First-principles data

Compound & Symmetry & Case & Functional & Remark & Result \\
\hline
CaTiPb$_2$O$_6$ (calcium titanium lead oxide) & F-43m, no. 216 & on the lattice of CaZrPb2O6 & HSE06 & doubtful: two programs disagree under PBEsol & theoretical band gap 2.7 eV \\
Ni$_{11}$Si$_5$ (nickel silicide) & Pm-3m, no. 221 & - & MACE-MPA-0 (machine-learned potential) & - & lowest Γ-point phonon frequency excluding acoustic modes (imaginary reported as negative) -65.97 1/cm \\